{"compound": "tetragonal La-Ag compound LaAg₁₂", "space_group": "#139", "method": "r²SCAN", "shortest Ag–Ag distance [Å]": 2.74, "La–Ag nearest-neighbor distance [Å]": 3.37}
{"compound": "monoclinic Rb₂MnBr₄ (rubidium manganese bromide)", "space_group": "#11", "method": "r2SCAN+U+rVV10", "hole effective mass along the b axis [mₑ]": 1.3, "valence-band hole effective mass at an angle of 4° to a [mₑ]": 18, "hole effective mass at 4° from the normal to the ab plane [mₑ]": 25}
{"compound": "tetragonal Fr₄Ag₃F₁₀ (francium silver fluoride)", "space_group": "#139", "method": "r²SCAN", "μ_0M_s [T]": 0.053, "electron spin polarisation at εF [%]": -7}
{"compound": "Cs2NaMo3F12", "space_group": "R-3m", "method": "r2SCAN+U", "μ_0M_s [T]": 0.32}
{"compound": "tetragonal Y-Sc-Ga compound YSc₄Ga₅", "space_group": "#123", "method": "r²SCAN", "R(450 nm) [%]": 58, "R(550 nm) [%]": 58, "R(633 nm) [%]": 59, "R(650 nm) [%]": 59}
{"compound": "triclinic RbSbH₂Cl₈", "space_group": "#2", "method": "r2SCAN+rVV10", "mh* at 10° from [11̄0] [mₑ]": 1.7, "mh* at 11° from [110] [mₑ]": 4.3, "effective mass of holes along c* [mₑ]": 41}
{"compound": "rhombohedral Na₄CeDy₃S₈ (sodium cerium dysprosium sulfide)", "space_group": "#166", "method": "r²SCAN", "CBM effective mass [mₑ]": 0.68}
{"compound": "tetragonal Ba₅Ge₃F", "space_group": "#140", "method": "r²SCAN", "average Ba Bader charge [e]": 1.19, "average Ge Bader charge [e]": -1.70, "average F Bader charge [e]": -0.89}
{"compound": "RbGdBeSe3", "space_group": "Cmcm", "method": "r2SCAN+rVV10", "average spin moment ms per Gd site including the moments it induces [Bohr magnetons]": 7}
{"compound": "tetragonal Ba₂YPd₃Sb₄ (barium yttrium palladium antimonide)", "space_group": "#115", "method": "r2SCAN+rVV10", "L*": 66, "a* coordinate in CIELAB color space": 0.00, "b* (CIELAB color)": -6, "chroma C*": 6}
{"compound": "monoclinic BaLaAlSe₄ (barium lanthanum aluminum selenide)", "space_group": "#11", "method": "r2SCAN+rVV10", "E above hull [meV/atom]": 8, "cohesive energy Ec [eV/atom]": 4.94, "mass per unit volume [g/cm^3]": 5.10}
{"compound": "C20H16N14Ni", "space_group": "P-1", "method": "r2SCAN+rVV10", "energy offset ΔE to the next same-spin valence band [eV]": 0.48, "E_VBM − E_VBM(opposite spin) [eV]": 0.40}